DFT results

formula	space group	functional	result
Ra2SrBr6	No. 189	PET-MAD-S 1.6 (machine-learned potential)	E_form -2.56 eV atom⁻¹
NbAu3	No. 59	DFT (PBEsol)	V/N 17.0 Å^3/atom
ZnTe	No. 156	hybrid DFT (HSE06)	lowest Γ-point phonon frequency excluding acoustic modes (imaginary reported as negative) 17.50 cm-1
SnGe3Si	No. 44	SOGGA	D(E) averaged from about 0.2 eV below to about 0.2 eV above E_F 0.043 states/eV per atom